IrNi2LiO6 (R3, No. 146) by r2SCAN → modulus of rigidity 78 GPa, tensile modulus 200 GPa
SrZrB2O6 (R-3, No. 148) by r2SCAN → modulus of rigidity 48 GPa, tensile modulus 127 GPa